Computed values

DFT (PBEsol) run on Cd3S2Se (P63mc), (10-10) slab, film 10.9 angstroms in thickness finished: valence band maximum below the vacuum level = 5.72 eV
WC run on Ta2Nb (P-3m1), (10-10) surface, 8.0 Å film finished: WF = 3.99 eV
BLYP run on In6Bi2SbSe3 (C2/m) finished: density of states within about 0.4 eV of the Fermi energy = 0.353 states/eV per atom
WC run on RbKCdO2 (I4mm), (110) slab, film 5.6 angstroms in thickness finished: valence band maximum below the vacuum level = 3.52 eV
TM run on A15 Mo3Al (Pm-3n), substitutional Co on the Mo site, 4.17% Co substitution finished: density of states within about 0.4 eV of the Fermi energy = 0.544 states/eV per atom
DFT (r2SCAN) run on D024 TiPt3 (P63/mmc), Cd substituting for Ti (site 2 of 2), 1 in 8 finished: energy of substitution = 2.24 eV
DFT (r2SCAN) run on MoGa5 (C2/c), substitutional Sn on the Ga site (10-fold site), on 1 of 30 sublattice sites finished: density of states within about 0.4 eV of the Fermi energy = 0.278 states/eV per atom
r²SCAN+D3(BJ) run on ZrPdSn (P63/mmc), (10-10) slab, film 12.1 angstroms in thickness finished: specific surface energy = 1.84 J/m²